{"compound": "rock salt Zn0.67Mg0.33O with Na on 8.33% of the cation sites and compensating vacancies on 4.17% of the O sites", "system": "stress-free, one quasi-random Zn28Mg16Na4O46 cell", "method": "HSE06 on r²SCAN+rVV10 geometries", "remark": "not checked against measurements", "highest filled level relative to the wurtzite phase's (aligned at the anions) [eV]": 0.39, "lowest empty level relative to the wurtzite phase's (aligned at the anions) [eV]": 0.04}
{"compound": "Ru replacing Mo at the coincidence heterointerface of the tetragonal polymorph of MoSi₂, (110) face, and the Ti-terminated (111) face of TiN", "system": "substituting on the most compressed Mo site, one solute atom per 0.71 nm², matched at 4:9 surface cells, rotated by 0.1°, TiN strained by 0.9% and 0.6%", "method": "r²SCAN", "remark": "not checked against measurements; an idealized interface, with no sites tried inside the TiN", "segregation energy from a substitutional site in bulk MoSi2 (negative if bound) [eV]": -0.12}